Calculated properties

According to DFT-r2SCAN, ZrSnO4 in P2/c, No. 13 (temperature: 300, grain: 20) has a lattice thermal conductivity in its best direction at 300 K by the Boltzmann equation in r2SCAN of 13.79 W/(m K), a mean lattice thermal conductivity with one isotope of each element at 300 K by the Boltzmann equation in r2SCAN of 12.66 W/(m K), a share of the heat-carrying phonons' scattering that is by four-phonon collisions at 300 K by the Boltzmann equation in r2SCAN of 2.7 %, a free path beyond which half of the heat is carried at 300 K by the Boltzmann equation in r2SCAN of 48.2 nm, a lattice thermal conductivity along a at 300 K by the Boltzmann equation in r2SCAN of 13.68 W/(m K) and a lattice thermal conductivity along b at 300 K by the Boltzmann equation in r2SCAN of 10.16 W/(m K).

According to r2SCAN+rVV10, SbAs3Se6 in P-1 (temperature: 300) has a lattice thermal conductivity in its best direction at 300 K by the Boltzmann equation in r2SCAN of 2.70 W/(m K), a mean lattice thermal conductivity with one isotope of each element at 300 K by the Boltzmann equation in r2SCAN of 1.68 W/(m K), a share of the heat-carrying phonons' scattering that is by four-phonon collisions at 300 K by the Boltzmann equation in r2SCAN of 8.0 %, a free path beyond which half of the heat is carried at 300 K by the Boltzmann equation in r2SCAN of 22.2 nm, a lattice thermal conductivity along a at 300 K by the Boltzmann equation in r2SCAN of 1.60 W/(m K) and a lattice thermal conductivity along b at 300 K by the Boltzmann equation in r2SCAN of 0.67 W/(m K).

At the DFT-r2SCAN level, NdOCl (neodymium oxide chloride) in P4/nmm, No. 129 shows a lattice thermal conductivity in its best direction at 300 K by the Boltzmann equation in r2SCAN of 7.78 W/(m K).

At the r2SCAN+rVV10 level, BaAg2SnS4 in I222 shows a lattice thermal conductivity in its best direction at 300 K by the Boltzmann equation in r2SCAN of 0.98 W/(m K).

According to r2SCAN+rVV10, Cs2Mg3SnP4 in Cm, No. 8 has a lattice thermal conductivity in its best direction at 300 K by the Boltzmann equation in r2SCAN of 3.63 W/(m K).

According to DFT-r2SCAN, CaBe2As2 in P-3m1 has a lattice thermal conductivity in its best direction at 300 K by the Boltzmann equation in r2SCAN of 30.90 W/(m K).

According to DFT-r2SCAN, La3GaO6 in Cmc21, No. 36 has a lattice thermal conductivity in its best direction at 300 K by the Boltzmann equation in r2SCAN of 4.18 W/(m K).

At the DFT-r2SCAN level, pyrochlore yttrium digermanate in Fd-3m, No. 227 shows a lattice thermal conductivity in its best direction at 300 K by the Boltzmann equation in r2SCAN of 7.83 W/(m K).

Experiment gives MgSiN2 (Pna21) a thermal conductivity of 23 W/(m K) (ceramic, 300 K). At the DFT-r2SCAN level, orthorhombic magnesium silicon nitride in Pna21, No. 33 (temperature: 300) shows a lattice thermal conductivity in its best direction at 300 K by the Boltzmann equation in r2SCAN of 60.86 W/(m K), a mean lattice thermal conductivity with one isotope of each element at 300 K by the Boltzmann equation in r2SCAN of 61.01 W/(m K), a share of the heat-carrying phonons' scattering that is by four-phonon collisions at 300 K by the Boltzmann equation in r2SCAN of 2.1 %, a free path beyond which half of the heat is carried at 300 K by the Boltzmann equation in r2SCAN of 216.3 nm, a lattice thermal conductivity along a at 300 K by the Boltzmann equation in r2SCAN of 53.57 W/(m K) and a lattice thermal conductivity along b at 300 K by the Boltzmann equation in r2SCAN of 60.86 W/(m K).

At the DFT-r2SCAN level, CdBeSe2 in I-42d (temperature: 300) shows a lattice thermal conductivity in its best direction at 300 K by the Boltzmann equation in r2SCAN of 7.59 W/(m K), a mean lattice thermal conductivity with one isotope of each element at 300 K by the Boltzmann equation in r2SCAN of 7.36 W/(m K), a share of the heat-carrying phonons' scattering that is by four-phonon collisions at 300 K by the Boltzmann equation in r2SCAN of 11.0 %, a free path beyond which half of the heat is carried at 300 K by the Boltzmann equation in r2SCAN of 161.8 nm, a lattice thermal conductivity along a at 300 K by the Boltzmann equation in r2SCAN of 7.59 W/(m K) and a lattice thermal conductivity along b at 300 K by the Boltzmann equation in r2SCAN of 7.59 W/(m K).

At the DFT-r2SCAN level, Zn3BeTe4 in I-42m, No. 121 (temperature: 300) shows a lattice thermal conductivity in its best direction at 300 K by the Boltzmann equation in r2SCAN of 14.99 W/(m K), a mean lattice thermal conductivity with one isotope of each element at 300 K by the Boltzmann equation in r2SCAN of 15.19 W/(m K), a share of the heat-carrying phonons' scattering that is by four-phonon collisions at 300 K by the Boltzmann equation in r2SCAN of 12.9 %, a free path beyond which half of the heat is carried at 300 K by the Boltzmann equation in r2SCAN of 282.0 nm, a lattice thermal conductivity along a at 300 K by the Boltzmann equation in r2SCAN of 14.99 W/(m K) and a lattice thermal conductivity along b at 300 K by the Boltzmann equation in r2SCAN of 14.99 W/(m K).

According to DFT-r2SCAN, Ba2BiH in P4/nmm, No. 129 has a lattice thermal conductivity in its best direction at 300 K by the Boltzmann equation in r2SCAN of 1.94 W/(m K).

According to DFT-r2SCAN, CuPt2S4 in Fd-3m, No. 227 (temperature: 300) (remark: without scattering by electrons; metallic, and in good metals electrons carry most of the heat; the lattice part leaves out scattering by electrons, so may be too high) has a lattice thermal conductivity in its best direction at 300 K by the Boltzmann equation in r2SCAN of 8.70 W/(m K), a mean lattice thermal conductivity with one isotope of each element at 300 K by the Boltzmann equation in r2SCAN of 8.78 W/(m K), a lattice thermal conductivity along a at 300 K by the Boltzmann equation in r2SCAN of 8.70 W/(m K), a lattice thermal conductivity along b at 300 K by the Boltzmann equation in r2SCAN of 8.70 W/(m K) and a lattice thermal conductivity along c at 300 K by the Boltzmann equation in r2SCAN of 8.70 W/(m K).

According to DFT-r2SCAN, chalcopyrite zinc silicon diphosphide in I-42d, No. 122 has a lattice thermal conductivity in its best direction at 300 K by the Boltzmann equation in r2SCAN of 27.85 W/(m K).

According to DFT-r2SCAN, LuZn3GaO6 in R3m, No. 160 has a lattice thermal conductivity in its best direction at 300 K by the Boltzmann equation in r2SCAN of 23.38 W/(m K) and a rise in the lattice thermal conductivity in r2SCAN at 300 K with one isotope of each element of 3.05 %.

At the DFT-r2SCAN level, Cu2GaBSe4 in I-4, No. 82 shows a lattice thermal conductivity in its best direction at 300 K by the Boltzmann equation in r2SCAN of 5.65 W/(m K).

According to DFT-r2SCAN, Ag2ZnSiS4 in Pc, No. 7 has a lattice thermal conductivity in its best direction at 300 K by the Boltzmann equation in r2SCAN of 0.65 W/(m K).

At the DFT-r2SCAN level, Sr2Hf7O16 in R-3, No. 148 shows a lattice thermal conductivity in its best direction at 300 K by the Boltzmann equation in r2SCAN of 6.62 W/(m K).

According to DFT-r2SCAN, scheelite-type strontium molybdate(VI) in I41/a, No. 88 has a lattice thermal conductivity in its best direction at 300 K by the Boltzmann equation in r2SCAN of 3.89 W/(m K) and a rise in the lattice thermal conductivity in r2SCAN at 300 K with one isotope of each element of 1.38 %.

At the r2SCAN+rVV10 level, CuBe2GaTe4 in I-4, No. 82 (temperature: 300) shows a lattice thermal conductivity in its best direction at 300 K by the Boltzmann equation in r2SCAN of 19.62 W/(m K), a mean lattice thermal conductivity with one isotope of each element at 300 K by the Boltzmann equation in r2SCAN of 19.94 W/(m K), a share of the heat-carrying phonons' scattering that is by four-phonon collisions in r2SCAN with dispersion forces at 300 K of 9.3 %, a free path beyond which half of the heat is carried at 300 K by the Boltzmann equation in r2SCAN of 228.4 nm, a lattice thermal conductivity along a at 300 K by the Boltzmann equation in r2SCAN of 19.62 W/(m K) and a lattice thermal conductivity along b at 300 K by the Boltzmann equation in r2SCAN of 19.62 W/(m K).

At the DFT-r2SCAN level, SrTa4O11 in P6322, No. 182 shows a lattice thermal conductivity in its best direction at 300 K by the Boltzmann equation in r2SCAN of 3.43 W/(m K).

According to r2SCAN+rVV10, Al4SnSb2Te in I-42m, No. 121 has a lattice thermal conductivity in its best direction at 300 K by the Boltzmann equation in r2SCAN of 28.18 W/(m K).

At the DFT-r2SCAN level, Mg2ZnSe2S in Cmc21, No. 36 shows a lattice thermal conductivity in its best direction at 300 K by the Boltzmann equation in r2SCAN of 11.17 W/(m K).

According to r2SCAN+rVV10, CaSn4Te5 in R-3m (temperature: 300) has a lattice thermal conductivity in its best direction at 300 K by the Boltzmann equation in r2SCAN of 1.14 W/(m K), a mean lattice thermal conductivity with one isotope of each element at 300 K by the Boltzmann equation in r2SCAN of 1.09 W/(m K), a share of the heat-carrying phonons' scattering that is by four-phonon collisions at 300 K by the Boltzmann equation in r2SCAN of 24.4 %, a free path beyond which half of the heat is carried at 300 K by the Boltzmann equation in r2SCAN of 3.7 nm, a lattice thermal conductivity along a at 300 K by the Boltzmann equation in r2SCAN of 1.14 W/(m K) and a lattice thermal conductivity along b at 300 K by the Boltzmann equation in r2SCAN of 1.14 W/(m K).